Bi2SbTe (R-3m, rhombohedral) was studied in PBEsol, where its energy of formation equals -0.04 eV per atom.